First-principles data

Within HSE06, interstitial H near the interface of amorphous Al2O3 on amorphous SiO2 (1.5 Å into the amorphous SiO2 from interface 2, bonded to 1 O at charge +1, bonded to 1 Al at charge -1) (remark: one site in one model; a metastable level; the H stays a proton, with its electrons on the stack's own atoms; this method missed its lab check; includes rebonding) is found to have an optical (vertical) transition level ε_opt(0→-1) with respect to the valence band maximum of amorphous Al2O3 of 5.66 eV, a reorganisation energy released in charge state -1 after vertical charge transition from 0 of 2.95 eV, an optical (vertical) transition level ε_opt(-1→0) with respect to the valence band maximum of amorphous Al2O3 of 0.11 eV, a reorganisation energy released in charge state 0 after vertical charge transition from -1 of 2.60 eV and a mass-weighted atomic displacement on charge capture or emission, ΔQ (0/-1) of 11.9 amu^½ Å.